Crystal & Symmetry & System & Theory & Remark & Result \\
\hline
Mn-decorated Σ9 (114)[1-10] symmetric tilt grain boundary in bcc Mo & - & Mo-site substitution, solute areal density 1.19 nm⁻² & DFT-r2SCAN & the functionals differ on the solute's moment & m_Mn, magnetic moment of the Mn solute 2.42 μB \\
gas-phase reaction TiCl3(OSiH3) → TiCl2(OSiH3) + Cl & - & - & ωB97M(2)//PBE0-D3(BJ) & - & ΔH_diss(298 K) of the bond 388.0 kJ mol⁻¹ \\
additional In atom in F-doped silica glass (SiOF) with 7% F & - & cell average, taking the minimum-energy configuration from each cell & DD-PBE0 on r2SCAN geometries & not checked against measurements; the glass is a bond-switching model & (3+/2+) defect level above the top of the valence band 2.50 eV; (2+/1+) defect level above the top of the valence band 2.55 eV; (1+/0) defect level above the top of the valence band 8.03 eV \\
clean Si-Co-Si trilayer-terminated CoSi2(111) & - & surface Si atom (bonded to 4 Co and 2 Si, and to Zr of the adsorbate; 1.5 Å below the adsorbate-free surface's top heavy atom) beside reacted ZrCl4 (split into Cl3Zr (on Co and Si) and Cl (on Co and Si)), adsorbed at an areal density of 0.91/nm² & r2SCAN on r2SCAN+rVV10 geometries & other products may be lower & atoms-in-molecules (AIM) charge on Si in the ground state 0.61 e; Q_Bader of Si (final state, incl. core-hole charge) -0.45 e \\
freestanding (111)-oriented HfO2 thin film 5 cation layers thick, cut from the ferroelectric orthorhombic Pca2_1 phase & - & polar axis ∥ c, 1 (3 O → 2 N)/45 Å² per face & r2SCAN+rVV10 & not checked against measurements; includes the effect of the field from its faces' net charge & area-normalized excess energy ΔE/2A (average of both faces, relative to the crystal and free NH3 and H2O at 0 K) 3.721 J m-2; E_rel w.r.t. bulk monoclinic P21/c, NH3(g) and H2O(g) at 0 K 1088.1 meV per cation; formation energy from the clean slab per 2 N substituted for 3 O (NH3 consumed, H2O released, negative if exothermic) 5.490 eV \\
Ru self-diffusion along the coincidence interface of Ru(0001) with TiN(001) & - & 16:11 heterointerface supercell, azimuthal angle 4.3°, misfit strain of 3.1% and -0.2% accommodated in TiN & DFT-PBEsol & the same calculation in r2SCAN missed its lab check; an idealized interface & Q along [2-1-10] (formation + migration) 2.64 eV; Q along [01-10] (formation + migration) 2.64 eV; activation energy in the easiest direction minus the bulk value -2.92 eV \\
amorphous TiO2 with 4.1 OH per nm² & - & reaction O-H* + MoO2Cl2 → O-MoO2Cl* + HCl at a full inhibitor layer of butanethiol (bound by BuSH + OH* → C4H9S* + H2O; 2.7 per nm²), less one molecule per cell,, 1.46 nm² cell & HSE06-D3(BJ)//r2SCAN+rVV10 & not checked against measurements; one patch of a glass that a learned potential made & transition-state energy relative to the separated reactants -0.45 eV; surface reaction barrier starting from the adsorbed state 1.05 eV; transition-state energy difference between the inhibited and uninhibited surfaces (inhibited − uninhibited, each at its best site) 0.62 eV; reaction energy before product desorption, relative to the separated reactants -0.78 eV; reaction energy including product desorption, relative to the separated reactants -0.54 eV \\
hydrogen–selenium neutral-atom pair in isolation & - & head-on impact, CM-frame energies, lowest electronic state obtained & scalar-relativistic MP2 & not checked against measurements & turning-point distance for a collision energy of 1000 eV 0.1685 angstrom; turning-point distance for a collision energy of 3000 eV 0.0873 angstrom \\
the gas-phase dissociative electron attachment e⁻ + Ga(NMe3) → Ga⁻ + NMe3 & - & - & ωB97M-V//ωB97X-D3(BJ) & not checked against measurements; an atom's spin-orbit lowering may be too small & thermodynamic energy threshold E_thr at 0 K 0.26 eV \\
Σ19 (331)[1-10] symmetric tilt grain boundary in diamond-cubic Ge & - & - & DFT-r2SCAN & - & radius of the largest interstitial hole, to the nearest nucleus 2.81 angstrom \\
one sodium atom on an unsupported 1T-phase PtSe2 monolayer with one selenium vacancy on the upper side & - & adatom arriving from the upper side, at its relaxed position & r2SCAN+rVV10 & - & net atomic charge of Na from Bader analysis 0.87 e; Na magnetic moment (Hirshfeld) 0.01 μB; net spin moment 1 μB; nearest-neighbor Na–Pt distance 2.99 angstrom \\
5-layer MoS2 with AbA BaB AcA CbC BcB stacking & - & site letters run upward through the stack, cations lowercase and anions uppercase & DFT (LDA) & not checked against measurements & lattice parameter fixed to that of the isolated monolayer 3.120 angstrom; electrostatic potential difference (vacuum above minus vacuum below) -166.1 mV; 2D sheet polarization normal to the plane (positive toward the top) -1.471 pC/m \\
pristine Ru(0001) & - & ordered monolayer of the thiol C11H25NS (R-SH → RS* + ½ H2, R = 11-aminoundecyl), surface density 5.29 molecules per nm², 1 in each cell & r2SCAN+rVV10 on rev-vdW-DF2 geometries & not checked against measurements & reaction energy per molecule relative to the uncoated surface and gas-phase molecules (negative = favorable) -3.23 eV; bare-substrate work function 5.16 eV \\
Ni & Fm-3m & N_i, ferromagnetic, NH3 and H2 partial pressures of 1 bar each, assuming no compound formation & RPBE & this method missed its lab check on heats of solution & log₁₀ ceq (dissolved N atoms per host atom, T = 100 °C) -20.8; log₁₀ ceq (dissolved N atoms per host atom, T = 400 °C) -11.0; log₁₀ ceq (dissolved N atoms per host atom, T = 800 °C) -6.3 \\
AuLi2Ge & F-43m & r2SCAN lattice parameters and atomic positions & DFT-r2SCAN & - & ρ₀λ product (constant mean free path approximation) 11.0 ×10⁻¹⁶ Ω m² \\
La_Al substitution in the TiN(001)/amorphous Al2O3/TiN(001) sandwich & - & amorphous Al2O3 region, 8.5 Å away from the last atomic plane of the electrode at interface 1, bonded to 4×O, 8.6×10¹³ cm⁻² & LAK & one site in one model; includes another atom's leaving its site & defect charge state q at the Fermi level of the electrode 0.00 e; electron transfer to the electrode from the defect (QTAIM/Bader), number of electrons -0.02; Bader charge on La 2.19 e \\